Calculated properties

r²SCAN gives Sc in place of Ti at the interface of C49-TiSi2(021) on Si(110) (0.6×10¹⁴ per cm²) (remark: the contact is strongly strained; an idealized interface; this method failed its lab check) a dopant energy at the interface minus that in bulk C49-TiSi$_2$ of -0.82 eV.
r2SCAN+rVV10 with HSE06 band edges gives the 2D heterostructure MoSTe/MoSSe a barrier height for electrons going from MoSSe to MoSTe of 0.331 eV.
r²SCAN gives In on an a-SiO$_2$ substrate (remark: a learned potential made the glass) a metal gate effective work function of 3.839 eV, a metal work function after separation from the dielectric of 3.899 eV and an unrelaxed work of separation of 0.039 J m⁻².
r2SCAN+rVV10 predicts that Cmcm YGe3(010) on P63mc InN(10-10) (remark: this method failed a lab check: work of separation) has a W$_{sep}$ of 2.16 J m⁻².